First-principles data

At the LAK level, interstitial B in a stack of amorphous HfO2 between TiN(001) electrodes (1.3 Å from the electrode's outer plane at interface 1, 8.6×10¹³ per cm²) (remark: one site in one model; not checked against measurements) shows a formation energy at the electrode's Fermi level (against α-rhombohedral B) of 2.21 eV.
According to HSE, N substituting for O in a stack of a-HfO₂ and a-SiO₂ between TiN(001) electrodes, with 1.7 extra O per nm² (5.0 Å from the electrode's outer plane at interface 1 (with the amorphous HfO2), in the amorphous HfO2, at a site bonded to 4 Hf, 8.6×10¹³ per cm²) (remark: one site in one model; not checked against measurements) has an E_form (EF = electrode Fermi level, μ referenced to molecular N₂ and O₂) of 2.32 eV.
At the r²SCAN level, interstitial O in a stack of amorphous Al2O3 between Ru(0001) electrodes (3.6 Å from the electrode's outer plane at interface 1, in the amorphous Al2O3, 10.5×10¹³ per cm²) (remark: one site in one model; the defect moves or rebonds away from this site; includes a wider rearrangement of the stack; only one void was searched; not checked against measurements) shows a formation energy with EF at the electrode Fermi level, relative to O₂ molecules of -3.12 eV.